| crystal | space group | case | theory | remark | result |
|---|---|---|---|---|---|
| Hf2ZrTiO8 | Cm | at 2 GPa | r2SCAN meta-GGA | - | harmonic mean of the directional hole effective masses 2.805 m0 |
| BaPbZr2O6 | I4mm | ε_[100] = +1%, uniaxial | DFT (PBEsol) | doubtful | harmonic mean of the directional hole effective masses 1.440 m0 |
| K2BiAsSnS6 | P3 | biaxially strained by +2% in the (0001) plane | DFT-LDA | - | harmonic mean of the directional hole effective masses 0.835 m0; E(ε) − E(0) 4.952 meV atom⁻¹; average in-plane stress (tensile positive) 1.614 GPa |
| AlBN2 | Cm | biaxially strained by +1% in the (001) plane | DFT (PBE) | doubtful | harmonic mean of the directional hole effective masses 0.975 m0 |
| LuSc2AlN4 | I-4m2 | - | r2SCAN meta-GGA | - | harmonic mean of the directional hole effective masses 0.334 m0 |
| ordered Mg0.75Cd0.25O | Cm | P = 6 GPa | DFT (PBEsol) | - | harmonic mean of the directional hole effective masses 2.271 m0 |
| Pb2SbTaS6 | C2/m | - | LAK | doubtful | harmonic mean of the directional hole effective masses 0.542 m0 |
| α-lead(II) oxide | P4/nmm | - | r2SCAN meta-GGA | - | harmonic mean of the directional hole effective masses 2.749 m0 |
| InPS4 | I-4 | - | optB88-vdW | - | harmonic mean of the directional hole effective masses 0.844 m0 |
| ordered In0.25Ga0.5Al0.25Sb | P1 | P1 ordering, 67% unlike pairs | r2SCAN meta-GGA | doubtful: the gap is so narrow that the bands may be inverted | harmonic mean of the directional hole effective masses 0.067 m0 |
| Ga5AlN6 | R3 | ε_[0001] = -1%, uniaxial | DFT (PBEsol) | - | harmonic mean of the directional hole effective masses 0.544 m0; E(ε) − E(0) 1.242 meV atom⁻¹; stress along the uniaxial loading direction (positive for tension) -3.428 GPa |
| pyrochlore Pb2Ta2O7 | Fd-3m | at 3 GPa | AM05 | doubtful | harmonic mean of the directional hole effective masses 1.877 m0 |
| ordered Mg0.5Zn0.5Ga2O4 | F-43m | - | DFT-LDA | - | harmonic mean of the directional hole effective masses 2.181 m0 |
| Sc4InAlN6 | Cm | +1.8% [100]/[010] shear strain | DFT (PBEsol) | - | harmonic mean of the directional hole effective masses 0.694 m0; E(ε) − E(0) 1.238 meV atom⁻¹; shear stress 2.008 GPa |
| CsCuO2 | Cmcm | biaxially strained by -0.75% in the (001) plane | DFT (PBE) | doubtful | harmonic mean of the directional hole effective masses 3.387 m0 |
| CaZn3O4 | Amm2 | - | r2SCAN meta-GGA | doubtful | harmonic mean of the directional hole effective masses 0.844 m0 |